First-principles data

AlCuRh2 (#123) by SevenNet-l3i5 (machine-learned potential) -> elastic constant C44 113.4 GPa, ν_H 0.316, longitudinal sound velocity v_l (polycrystalline) 5.526 km s⁻¹, v_t (polycrystal) 2.865 km s⁻¹, Debye temperature derived from elastic moduli 402.4 K
InLaSe2 (#166) by PET-OMat-S (machine-learned potential) -> elastic constant C44 19.38 GPa, ν_H 0.273, longitudinal sound velocity v_l (polycrystalline) 3.287 km s⁻¹, v_t (polycrystal) 1.837 km s⁻¹, Debye temperature derived from elastic moduli 191.3 K
In2ScYN4 (#119) by SevenNet-l3i5 (machine-learned potential) -> elastic constant C44 93.80 GPa, ν_H 0.284, longitudinal sound velocity v_l (polycrystalline) 6.489 km s⁻¹, v_t (polycrystal) 3.562 km s⁻¹, Debye temperature derived from elastic moduli 500.0 K
ZrYSb (#129) by SevenNet-0 (machine-learned potential) -> elastic constant C44 30.04 GPa, ν_H 0.361
Ba4Hg (I4/m) by PET-OMat-S (machine-learned potential) -> elastic constant C44 6.60 GPa, ν_H 0.266
InCuNi2 (#139) by PET-OMat-S (machine-learned potential) -> elastic constant C44 80.01 GPa, ν_H 0.326, longitudinal sound velocity v_l (polycrystalline) 4.862 km s⁻¹, v_t (polycrystal) 2.471 km s⁻¹, Debye temperature derived from elastic moduli 348.1 K
B7NP6 (I-4m2) by PET-OMAD-S (machine-learned potential) -> elastic constant C44 103.3 GPa, ν_H 0.224, empirical Vickers hardness estimate 18.00 GPa, longitudinal sound velocity v_l (polycrystalline) 10.48 km s⁻¹, v_t (polycrystal) 6.248 km s⁻¹, Debye temperature derived from elastic moduli 934.5 K
In4BAs4Sb (R3m) by PET-OMat-S (machine-learned potential) -> elastic constant C44 20.97 GPa, ν_H 0.359, empirical Vickers hardness estimate 2.284 GPa, longitudinal sound velocity v_l (polycrystalline) 3.597 km s⁻¹, v_t (polycrystal) 1.685 km s⁻¹, Debye temperature derived from elastic moduli 186.5 K
Li2BeSi (F-43m) by PBEsol -> elastic constant C44 79.44 GPa, ν_H 0.127, longitudinal sound velocity v_l (polycrystalline) 9.209 km s⁻¹, v_t (polycrystal) 6.019 km s⁻¹, Debye temperature derived from elastic moduli 868.2 K
Al3CuPd2 (#164) by PET-OMat-S (machine-learned potential) -> elastic constant C44 33.10 GPa, ν_H 0.376, longitudinal sound velocity v_l (polycrystalline) 5.192 km s⁻¹, v_t (polycrystal) 2.317 km s⁻¹, Debye temperature derived from elastic moduli 321.9 K
GaBr2I (#194) by LDA (remark: doubtful: it relaxed to a cell whose proportions differ from the given one's by over 8%) -> elastic constant C44 -13.86 GPa
GaScCa (#129) by HSE06 -> elastic constant C44 18.41 GPa, ν_H 0.265, longitudinal sound velocity v_l (polycrystalline) 4.907 km s⁻¹, v_t (polycrystal) 2.775 km s⁻¹, Debye temperature derived from elastic moduli 307.6 K
AuNiHfTi (#99) by SevenNet-l3i5 (machine-learned potential) -> elastic constant C44 40.23 GPa, ν_H 0.365, longitudinal sound velocity v_l (polycrystalline) 4.016 km s⁻¹, v_t (polycrystal) 1.850 km s⁻¹, Debye temperature derived from elastic moduli 241.3 K
AgSrSCl (#129) by PET-OMAD-S (machine-learned potential) -> elastic constant C44 16.98 GPa, ν_H 0.337, longitudinal sound velocity v_l (polycrystalline) 3.718 km s⁻¹, v_t (polycrystal) 1.843 km s⁻¹, Debye temperature derived from elastic moduli 220.1 K
IrFeLaSi2 (#119) by MACE-MPA-0 (machine-learned potential) -> elastic constant C44 83.73 GPa, ν_H 0.249, longitudinal sound velocity v_l (polycrystalline) 5.269 km s⁻¹, v_t (polycrystal) 3.047 km s⁻¹, Debye temperature derived from elastic moduli 391.3 K
Hg3CdS3Se (#160) by Stillinger-Weber (force field) -> elastic constant C44 23.21 GPa, ν_H 0.316, longitudinal sound velocity v_l (polycrystalline) 3.678 km s⁻¹, v_t (polycrystal) 1.909 km s⁻¹, Debye temperature derived from elastic moduli 215.3 K
NaBO2 (#122) by PET-MAD-S 1.6 (machine-learned potential) -> elastic constant C44 107.3 GPa, ν_H 0.250, longitudinal sound velocity v_l (polycrystalline) 9.368 km s⁻¹, v_t (polycrystal) 5.409 km s⁻¹, Debye temperature derived from elastic moduli 878.4 K
BaSr4Te5 (#139) by MACE-MPA-0 (machine-learned potential) -> elastic constant C44 15.52 GPa, ν_H 0.238, longitudinal sound velocity v_l (polycrystalline) 3.587 km s⁻¹, v_t (polycrystal) 2.104 km s⁻¹, Debye temperature derived from elastic moduli 204.4 K
half-Heusler BiRhZr by PBEsol -> elastic constant C44 55.55 GPa, ν_H 0.318, longitudinal sound velocity v_l (polycrystalline) 4.522 km s⁻¹, v_t (polycrystal) 2.338 km s⁻¹, Debye temperature derived from elastic moduli 280.5 K
NiMn5 (#189) by MEAM (force field) -> elastic constant C44 38.52 GPa, ν_H 0.356, longitudinal sound velocity v_l (polycrystalline) 5.158 km s⁻¹, v_t (polycrystal) 2.440 km s⁻¹, Debye temperature derived from elastic moduli 354.7 K
Sr2PtAuN (P4/mmm) by PET-OMat-S (machine-learned potential) -> elastic constant C44 20.17 GPa, ν_H 0.308, longitudinal sound velocity v_l (polycrystalline) 3.512 km s⁻¹, v_t (polycrystal) 1.848 km s⁻¹, Debye temperature derived from elastic moduli 216.8 K
KCsAsH (#156) by MACE-MPA-0 (machine-learned potential) -> elastic constant C44 3.89 GPa, ν_H 0.314, longitudinal sound velocity v_l (polycrystalline) 2.345 km s⁻¹, v_t (polycrystal) 1.220 km s⁻¹, Debye temperature derived from elastic moduli 124.0 K
SnNbTa (#107) by PET-OMat-S (machine-learned potential) -> elastic constant C44 90.85 GPa, ν_H 0.285, longitudinal sound velocity v_l (polycrystalline) 4.768 km s⁻¹, v_t (polycrystal) 2.616 km s⁻¹, Debye temperature derived from elastic moduli 323.5 K
SnLu2MgO6 (#148) by SevenNet-0 (machine-learned potential) -> elastic constant C44 55.30 GPa, ν_H 0.256, longitudinal sound velocity v_l (polycrystalline) 4.958 km s⁻¹, v_t (polycrystal) 2.840 km s⁻¹, Debye temperature derived from elastic moduli 401.4 K
Cd2HgZnS4 (P3m1) by Stillinger-Weber (force field) -> elastic constant C44 31.47 GPa, ν_H 0.290, longitudinal sound velocity v_l (polycrystalline) 4.710 km s⁻¹, v_t (polycrystal) 2.559 km s⁻¹, Debye temperature derived from elastic moduli 296.7 K
NiTa (#129) by PET-OMat-S (machine-learned potential) -> elastic constant C44 96.92 GPa, ν_H 0.347, longitudinal sound velocity v_l (polycrystalline) 4.653 km s⁻¹, v_t (polycrystal) 2.252 km s⁻¹, Debye temperature derived from elastic moduli 308.7 K
Hf2GaN (R3m) by MACE-MPA-0 (machine-learned potential) -> elastic constant C44 86.08 GPa, ν_H 0.270, longitudinal sound velocity v_l (polycrystalline) 4.556 km s⁻¹, v_t (polycrystal) 2.558 km s⁻¹, Debye temperature derived from elastic moduli 339.2 K
Mo2NbTa (#123) by SevenNet-l3i5 (machine-learned potential) -> elastic constant C44 47.98 GPa, ν_H 0.400, longitudinal sound velocity v_l (polycrystalline) 5.056 km s⁻¹, v_t (polycrystal) 2.062 km s⁻¹, Debye temperature derived from elastic moduli 270.3 K
Ga5PAsSb3 (R3m) by PBEsol -> elastic constant C44 31.04 GPa, ν_H 0.262, empirical Vickers hardness estimate 4.988 GPa, longitudinal sound velocity v_l (polycrystalline) 4.392 km s⁻¹, v_t (polycrystal) 2.494 km s⁻¹, Debye temperature derived from elastic moduli 280.0 K
CdCaBr2 (#166) by HSE06 -> elastic constant C44 -0.06 GPa
Mg2GeSiAs4 (I-42m) by PET-MAD-S 1.6 (machine-learned potential) -> elastic constant C44 36.61 GPa, ν_H 0.283
Sr2Li2PAs (#187) by PET-OMat-S (machine-learned potential) -> elastic constant C44 34.78 GPa, ν_H 0.178, longitudinal sound velocity v_l (polycrystalline) 4.944 km s⁻¹, v_t (polycrystal) 3.095 km s⁻¹, Debye temperature derived from elastic moduli 356.1 K